DFT results

Formula	Symmetry	Functional	Result
LiLaGeS₃	Pnma	r2SCAN+rVV10	heat of formation -1.51 eV atom⁻¹
AgHg₂InTe₄	I-42m	HSE06+D3	mean atomic volume 32.9 Å³/atom